{"formula": "Ta4SnC2As", "sg": "P-6m2", "xc": "vdW-DF3-opt2", "electronic density of states near the Fermi level (within about 0.4 eV) [states/eV per atom]": 0.390}
{"formula": "Cu3 S4 Sb1", "sg": "#31", "case": "Fe on the Cu site (site 1 of 2), sublattice concentration 1/12", "xc": "HSE12s", "remark": "doubtful: the cell isn't fully relaxed", "electronic density of states near the Fermi level (within about 0.4 eV) [states/eV per atom]": 0.177, "DOS spin polarization near EF [%]": 30.02, "total magnetic moment per cell [μ_B]": 3.02, "maximum local spin moment [μ_B]": 3.635}
{"formula": "Ir1 Pd3 Sc2 Si4", "sg": "#115", "xc": "rMS-RPBEl", "electronic density of states near the Fermi level (within about 0.4 eV) [states/eV per atom]": 0.401}
{"formula": "Al4 Co1 Rh2", "sg": "#123", "case": "neutral Ar at an interstitial site, calculated in a cell of 28 atoms", "xc": "AM05", "electronic density of states near the Fermi level (within about 0.4 eV) [states/eV per atom]": 0.385}
{"formula": "Pt1 V7", "sg": "#229", "case": "Ni on the Pt site, sublattice concentration 1/4", "xc": "GGA-PBEsol", "electronic density of states near the Fermi level (within about 0.4 eV) [states/eV per atom]": 1.202}
{"formula": "Mo1 Pd1 Ta2", "sg": "#123", "case": "W on the Ta site, sublattice concentration 1/16", "xc": "HISS", "electronic density of states near the Fermi level (within about 0.4 eV) [states/eV per atom]": 0.592}
{"formula": "Sr2Au3Ga4Sb", "sg": "C222", "case": "In substituting for Ga (site 1 of 3), 1 in 12", "xc": "r²SCAN", "electronic density of states near the Fermi level (within about 0.4 eV) [states/eV per atom]": 0.362}
{"formula": "Zr2Sn3S3Se7", "sg": "P1", "case": "neutral Sn vacancy (site 1 of 3), 30-atom cell", "xc": "rVV10", "remark": "doubtful: it relaxed to a cell whose proportions differ from the given one's by over 8%", "electronic density of states near the Fermi level (within about 0.4 eV) [states/eV per atom]": 0.478}
{"formula": "Se1 Si1 U1", "sg": "#139", "case": "Bi on the Se site, dopant: Bi, 25%", "xc": "r²SCAN", "electronic density of states near the Fermi level (within about 0.4 eV) [states/eV per atom]": 0.842, "DOS spin polarization near EF [%]": 60.66, "total magnetic moment per cell [μ_B]": 7.145, "maximum local spin moment [μ_B]": 1.967}
{"formula": "Ba2 Ga1 Ir1 N1", "sg": "#123", "case": "Bi on the Ir site, sublattice concentration 1/6", "xc": "vdW-DF3-opt1", "electronic density of states near the Fermi level (within about 0.4 eV) [states/eV per atom]": 0.638}
{"formula": "Co3 Fe5 Pt8", "sg": "#6", "case": "Ru on the Fe site (site 3 of 5), sublattice concentration 1/10", "xc": "r2SCAN+rVV10", "electronic density of states near the Fermi level (within about 0.4 eV) [states/eV per atom]": 0.589, "DOS spin polarization near EF [%]": -34.18, "total magnetic moment per cell [μ_B]": 48.3, "maximum local spin moment [μ_B]": 3.390}
{"formula": "Co1 Mo1 Ti1 V1", "sg": "#99", "xc": "r2SCAN+rVV10", "electronic density of states near the Fermi level (within about 0.4 eV) [states/eV per atom]": 0.922}
{"formula": "Ca1 Ir4 Si2", "sg": "#136", "xc": "MS-B86bl", "electronic density of states near the Fermi level (within about 0.4 eV) [states/eV per atom]": 0.648}
{"formula": "Cu2 Mg1 Sn1 Te4", "sg": "#111", "case": "I on the Te site, sublattice concentration 1/16", "xc": "r2SCAN+SOC", "remark": "doubtful: the average over energy may be far from the value at the Fermi level itself, and can even change the other way", "electronic density of states near the Fermi level (within about 0.4 eV) [states/eV per atom]": 0.155}
{"formula": "Ru3CoNi2Al6", "sg": "Amm2", "case": "Ag substituting for Ru (next to 8 Al, 2 Co, 1 Ni and 3 Ru), 1 in 6", "xc": "vdW-DF3-opt2", "electronic density of states near the Fermi level (within about 0.4 eV) [states/eV per atom]": 0.384}
{"formula": "Ag2 Al3 Ni1", "sg": "#187", "case": "neutral vacant Ni site, calculated in a cell of 24 atoms", "xc": "r²SCAN", "electronic density of states near the Fermi level (within about 0.4 eV) [states/eV per atom]": 0.276}
{"formula": "N7 Nb1 Ti3 Zr3", "sg": "#8", "case": "O on the N site (site 1 of 7), sublattice concentration 1/21", "xc": "HSE06", "electronic density of states near the Fermi level (within about 0.4 eV) [states/eV per atom]": 0.287}
{"formula": "ordered SnSi2.5Ge0.5C3", "sg": "#160", "case": "B on the C site (site 4 of 6), sublattice concentration 1/18", "xc": "HSE06", "electronic density of states near the Fermi level (within about 0.4 eV) [states/eV per atom]": 0.039}
{"formula": "Al1 Zn7", "sg": "#187", "xc": "LDA", "electronic density of states near the Fermi level (within about 0.4 eV) [states/eV per atom]": 0.223}
{"formula": "Ag1 Ba1 Mg2 Zn1", "sg": "#107", "xc": "vdW-DF2", "electronic density of states near the Fermi level (within about 0.4 eV) [states/eV per atom]": 0.644}
{"formula": "Pd1 Ru4 Ti5", "sg": "#123", "xc": "r²SCAN", "electronic density of states near the Fermi level (within about 0.4 eV) [states/eV per atom]": 0.599}
{"formula": "Si5 Sn1", "sg": "#36", "case": "neutral Si-on-Sn antisite defect, calculated in a cell of 36 atoms", "xc": "LDA", "electronic density of states near the Fermi level (within about 0.4 eV) [states/eV per atom]": 0.062}
{"formula": "SrMg2Ag9", "sg": "C2/m", "case": "Zn substituting for Ag (site 1 of 3), 1 in 27", "xc": "GGA-PBEsol", "electronic density of states near the Fermi level (within about 0.4 eV) [states/eV per atom]": 0.342}
{"formula": "Ga1 Ge4 Pd3 Sr2", "sg": "#21", "case": "Ca on the Sr site, sublattice concentration 1/6", "xc": "HSE06", "electronic density of states near the Fermi level (within about 0.4 eV) [states/eV per atom]": 0.348}